formula & symmetry & theory & width of hyperbolic range [eV] & mean interband ε2 from 800 to 2500 nm \\
\hline
tetragonal Al$_2$AuPdBa & No. 129 & DFT-r2SCAN & 0.00 & 38 \\
orthorhombic In$_4$PtPdBa$_2$ & No. 38 & DFT-r2SCAN & 0.00 & 34 \\
monoclinic Zn$_{13}$Fe & No. 12 & DFT-r2SCAN & 0.00 & 49 \\
La8Sb3AsTe4 & R-3m & r²SCAN+rVV10 & 0.00 & 1.7 \\
orthorhombic Zn$_6$Mg$_5$Sr$_3$ & No. 71 & DFT-r2SCAN & 0.00 & 41 \\
orthorhombic AgRhZr$_4$ & No. 65 & DFT-r2SCAN & 0.00 & 48 \\
tetragonal In$_5$YCa$_4$ & No. 123 & DFT-r2SCAN & 0.00 & 21 \\
hexagonal Zr$_3$Hf$_3$GeSb$_2$ & No. 189 & DFT-r2SCAN & 0.00 & 35 \\
orthorhombic Al$_7$Ga$_2$Y$_3$ & No. 65 & DFT-r2SCAN & 0.00 & 45 \\
tetragonal In$_2$Pd$_2$Ba & No. 139 & DFT-r2SCAN & 0.00 & 32 \\
tetragonal InZn$_3$Pt$_4$Ca$_2$ & No. 115 & DFT-r2SCAN & 0.00 & 41 \\
Ni3Zn2 & R-3m & DFT-r2SCAN & 0.00 & 31 \\
hexagonal ZnIr$_4$La & No. 187 & DFT-r2SCAN & 0.00 & 57 \\
orthorhombic AlAuCu$_2$ & No. 59 & DFT-r2SCAN & 0.00 & 32 \\
orthorhombic In$_4$AuPdNa$_2$ & No. 38 & DFT-r2SCAN & 0.00 & 38 \\
tetragonal Cu$_8$Mg & No. 139 & DFT-r2SCAN & 0.00 & 9.8 \\